First-principles data

| Crystal | Space group | Case | Theory | Result | lab value |
|---|---|---|---|---|---|
| NbRuZn | P63/mmc | - | HSE06 | ΔEf 0.14 eV atom⁻¹ | - |
| Ru2Ga3 | I4/mmm | - | MACE-MPA-0 (machine-learned potential) | VRH shear modulus G 72.31 GPa; aggregate Young's modulus Y (VRH) 190.7 GPa; single-crystal elastic constant C11 270.1 GPa; single-crystal elastic constant C12 136.8 GPa; single-crystal elastic constant C13 119.1 GPa; single-crystal elastic constant C33 285.3 GPa | - |
| ordered MoS0.5Te1.5 | P-3m1 | - | rVV10 | average volume per atom 24.4 Å³ per atom | - |
| skippenite (Bi2Se2Te) | - | (0001) biaxial strain, ε = -1.5% | r2SCAN+D3(BJ) | cell parameter a 4.169 Å; unit-cell edge length c 30.31 Å; density 7.680 g/cc; average nearest-neighbor distance 2.928 Å; minimum distance from Bi to its nearest neighbors 2.855 Å; longest Bi–neighbour distance in the first coordination sphere 3.221 Å | unstrained Bi2Se2Te (tetradymite structure, R-3m): density 7.94 g/cm³ (from X-ray cell); unstrained Bi2Se2Te (tetradymite-type, R-3m): a = 4.183, c = 29.137 Å |